First-principles data

Ba₄KSb₃O (space group I4/mcm), -1.5% biaxial strain in the (010) plane / DFT-PBE / mean atomic volume: 36.4 Å³ per atom
Hf₄CNS₂ (space group P3̄1m) / DFT-PBE / calculated band gap E_g: 0.00 eV